Computed values

When CpH adsorbed on Al/Rh-terminated RhAl(110) is calculated with r2SCAN+rVV10//rev-vdW-DF2 (remark: the same calculation in rev-vdW-DF2 missed its lab check on binding energies), the harmonic Gibbs free energy of adsorption at 10 Pa and 200 °C is -0.55 eV, the harmonic Gibbs free energy of adsorption at 10 Pa and 300 °C is -0.27 eV and the harmonic Gibbs free energy of adsorption at 10 Pa and 400 °C is 0.01 eV.
When F adatom on Si-terminated tetragonal MoSi<sub>2</sub>(112) is calculated with optB88-vdW//rev-vdW-DF2 (remark: the same calculation in rev-vdW-DF2 missed its lab check on binding energies), the harmonic Gibbs free energy of adsorption at 10 Pa and 200 °C is -4.58 eV, the harmonic Gibbs free energy of adsorption at 10 Pa and 300 °C is -4.37 eV and the harmonic Gibbs free energy of adsorption at 10 Pa and 400 °C is -4.16 eV.
When Si<sub>2</sub>H<sub>6</sub>_ads on copper (111) is calculated with rev-vdW-DF2 (remark: this method missed its lab check on binding energies; an adsorbate has partly split), the harmonic Gibbs free energy of adsorption at 10 Pa and 200 °C is 0.23 eV, the harmonic Gibbs free energy of adsorption at 10 Pa and 300 °C is 0.49 eV and the harmonic Gibbs free energy of adsorption at 10 Pa and 400 °C is 0.74 eV.
When F adatom on Si-terminated tetragonal WSi<sub>2</sub>(112) is calculated with RPBE//rev-vdW-DF2 (remark: the same calculation in rev-vdW-DF2 missed its lab check on binding energies), the harmonic Gibbs free energy of adsorption at 10 Pa and 200 °C is -4.24 eV, the harmonic Gibbs free energy of adsorption at 10 Pa and 300 °C is -4.03 eV and the harmonic Gibbs free energy of adsorption at 10 Pa and 400 °C is -3.82 eV.
We ran optB88-vdW//rev-vdW-DF2 on (CH3)3CNH2 adsorbed on Mo(321) (remark: the same calculation in rev-vdW-DF2 missed its lab check on binding energies) and found that its harmonic Gibbs free energy of adsorption at 10 Pa and 200 °C is -0.26 eV, its harmonic Gibbs free energy of adsorption at 10 Pa and 300 °C is 0.01 eV and its harmonic Gibbs free energy of adsorption at 10 Pa and 400 °C is 0.27 eV.
When CH<sub>3</sub>CHCH<sub>2</sub>_ads on iridium (211) is calculated with rev-vdW-DF2 (remark: this method missed its lab check on binding energies), the harmonic Gibbs free energy of adsorption at 10 Pa and 200 °C is -0.71 eV, the harmonic Gibbs free energy of adsorption at 10 Pa and 300 °C is -0.45 eV and the harmonic Gibbs free energy of adsorption at 10 Pa and 400 °C is -0.18 eV.
When SiCl<sub>3</sub>OH on CsCl-structured RuSi(110), mixed Ru/Si termination is calculated with r2SCAN+rVV10//rev-vdW-DF2 (remark: the same calculation in rev-vdW-DF2 missed its lab check on binding energies), the harmonic Gibbs free energy of adsorption at 10 Pa and 200 °C is 0.59 eV, the harmonic Gibbs free energy of adsorption at 10 Pa and 300 °C is 0.85 eV and the harmonic Gibbs free energy of adsorption at 10 Pa and 400 °C is 1.11 eV.
We ran r2SCAN+rVV10//rev-vdW-DF2 on TiCl<sub>4</sub> adsorbed on TiN(100) exposing both N and Ti atoms (remark: the same calculation in rev-vdW-DF2 missed its lab check on binding energies) and found that its harmonic Gibbs free energy of adsorption at 10 Pa and 200 °C is -2.96 eV, its harmonic Gibbs free energy of adsorption at 10 Pa and 300 °C is -2.67 eV and its harmonic Gibbs free energy of adsorption at 10 Pa and 400 °C is -2.39 eV.
We ran RPBE//rev-vdW-DF2 on AlH<sub>2</sub>Cl adsorbed on NiAl(110) exposing both Al and Ni atoms (remark: the same calculation in rev-vdW-DF2 missed its lab check on binding energies) and found that its harmonic Gibbs free energy of adsorption at 10 Pa and 200 °C is -0.13 eV, its harmonic Gibbs free energy of adsorption at 10 Pa and 300 °C is 0.12 eV and its harmonic Gibbs free energy of adsorption at 10 Pa and 400 °C is 0.37 eV.
We ran rev-vdW-DF2 on atomic Br adsorbed on Si-terminated TaSi2(10-12) (remark: this method missed its lab check on binding energies) and found that its harmonic Gibbs free energy of adsorption at 10 Pa and 200 °C is -2.16 eV, its harmonic Gibbs free energy of adsorption at 10 Pa and 300 °C is -1.95 eV and its harmonic Gibbs free energy of adsorption at 10 Pa and 400 °C is -1.74 eV.
When SiBrCl<sub>3</sub> on Si-terminated C54-TiSi<sub>2</sub>(111) is calculated with rev-vdW-DF2 (remark: this method missed its lab check on binding energies), the harmonic Gibbs free energy of adsorption at 10 Pa and 200 °C is 0.85 eV, the harmonic Gibbs free energy of adsorption at 10 Pa and 300 °C is 1.10 eV and the harmonic Gibbs free energy of adsorption at 10 Pa and 400 °C is 1.34 eV.
We ran rev-vdW-DF2 on Rh(CH2CHCH2)3 adsorbed on Si-terminated MnP-type RhSi(011) (axes b < a < c) (remark: this method missed its lab check on binding energies) and found that its harmonic Gibbs free energy of adsorption at 10 Pa and 200 °C is 0.10 eV, its harmonic Gibbs free energy of adsorption at 10 Pa and 300 °C is 0.38 eV and its harmonic Gibbs free energy of adsorption at 10 Pa and 400 °C is 0.67 eV.